First-principles data

We ran r2SCAN+rVV10 on cubic BaAg7Cl12 (space group Im-3, #204) and found that its formation energy per atom is -0.99 eV per atom.

We ran r2SCAN+U on triclinic Ba16Co15RhO48 (space group P-1, #2) and found that its formation energy per atom is -1.96 eV per atom.

When trigonal HfTaC (space group P3m1, #156) is calculated with DFT-r2SCAN, the formation energy per atom is -0.68 eV per atom.

We ran r2SCANh on tetragonal Mg7Hg4Zn4GeS16 (space group I-4, #82) and found that its formation energy per atom is -1.02 eV per atom.

We ran DFT-HSE06 on orthorhombic LiNb2O5 (space group Cmmm, #65) and found that its formation energy per atom is -2.56 eV per atom.

We ran r2SCANh on Ca3SnTe4 (space group R-3m) and found that its formation energy per atom is -1.52 eV per atom.

We ran DFT-r2SCAN on monoclinic Cu5Sn2S7 (space group C2, #5) and found that its formation energy per atom is -0.44 eV per atom.

When cubic Mg4Ag3Sn (space group Im-3m, #229) is calculated with DFT-r2SCAN, the formation energy per atom is -0.16 eV per atom.

When A-site-ordered perovskite CaPd3V4O12 is calculated with DFT-r2SCAN, the formation energy per atom is -2.05 eV per atom.

When BaSiO3 (P212121) is measured, the formation enthalpy is -1623.6 kJ/mol (298 K). When monoclinic barium metasilicate (BaSiO3) (space group C2/c, #15) is calculated with DFT-r2SCAN, the formation energy per atom is -3.24 eV per atom.

We ran DFT-r2SCAN on tetragonal CuCd2GaS4 (space group I-4, #82) and found that its formation energy per atom is -0.75 eV per atom.

We ran r2SCAN+rVV10 on NaLi2ScBr6 (space group C2) and found that its formation energy per atom is -1.84 eV per atom.

When trigonal BaAl2Ge2 (space group P-3m1, #164) is calculated with DFT-r2SCAN, the formation energy per atom is -0.48 eV per atom.

When Mg4HgS5 (space group R3m) is calculated with DFT-r2SCAN, the formation energy per atom is -1.36 eV per atom.

When cubic Cu23Sn6 (space group Fm-3m, #225) is calculated with DFT-r2SCAN, the formation energy per atom is 0.06 eV per atom.

We ran DFT-r2SCAN on orthorhombic RbAg3Al2 (space group Cmcm, #63) and found that its formation energy per atom is -0.10 eV per atom.

When orthorhombic Co3Pt5 (space group Cmmm, #65) is calculated with DFT-r2SCAN, the formation energy per atom is -0.13 eV per atom.

We ran DFT-r2SCAN on Ni5Pd4 (space group I4/mmm) and found that its formation energy per atom is 0.02 eV per atom.

When hexagonal antiperovskite Ba3BiN is calculated with r2SCAN+rVV10, the formation energy per atom is -1.09 eV per atom.

We ran r2SCAN+U on triclinic V2Si2O7 (space group P-1, #2) and found that its formation energy per atom is -2.81 eV per atom.

We ran r2SCANh on orthorhombic KCuMg28Al2O32 (space group Cmmm, #65) (NM calculation) and found that its formation energy per atom is -2.85 eV per atom.

We ran DFT-r2SCAN on orthorhombic Mn5Ga2Si (space group Cmcm, #63) and found that its formation energy per atom is -0.23 eV per atom.

When Zn8RhTi7N16 (space group P1) is calculated with DFT-r2SCAN, the formation energy per atom is -0.84 eV per atom.

When trigonal TiTaN (space group P3m1, #156) is calculated with r2SCAN+rVV10, the formation energy per atom is -1.32 eV per atom.

We ran DFT-r2SCAN on monoclinic Hg2As3Br (space group C2/c, #15) and found that its formation energy per atom is -0.21 eV per atom.

We ran DFT-r2SCAN on Y7Pd8AuBi8 (space group F-43m) and found that its formation energy per atom is -0.89 eV per atom.

We ran DFT-r2SCAN on monoclinic LaPtCuSn2 (space group P21/m, #11) and found that its formation energy per atom is -0.77 eV per atom.

We ran r2SCAN+U on Fe4Ti2O9 (space group C2/c) and found that its formation energy per atom is -2.29 eV per atom.

We ran r2SCANh on trigonal Ca7Ag16SnSe16 (space group P-3m1, #164) and found that its formation energy per atom is -0.94 eV per atom.

We ran r2SCANh on Sn7VO16 (space group C2) and found that its formation energy per atom is -1.94 eV per atom.

We ran DFT-HSE06 on monoclinic NaMgBO3 (space group C2/c, #15) and found that its formation energy per atom is -2.49 eV per atom.

When LaYO2(O2) (space group Cm) is calculated with DFT-r2SCAN, the formation energy per atom is -3.16 eV per atom.